Computed values

| compound | space group | system | method | result |
|---|---|---|---|---|
| La₂MnCo₃P₄ | No. 115 | - | SevenNet-0 (machine-learned potential) | compression modulus 131 GPa |
| ScPS₄ | No. 2 | -2.25% equibiaxial strain in (001), other strain components zero | HSE06+D3(BJ) | computed energy band gap 2.8 eV |
| Mg₂AsBiO₆ | No. 146 | - | MS0 | V/N 11 Å³ per atom |
| Fe₂AgGa₃ | No. 123 | - | optPBE-vdW | magnetic moment per atom 0.1 μB/atom |